BaSrZr2O6 (R3) was studied in r2SCAN, where its energy of formation equals -3.5 eV/atom.

Ag2PbBr4 (C2/m) ((010)-plane biaxial strain: +1.5%) was studied in LDA (VWN), where its calculated smallest direct gap equals 2.272 eV.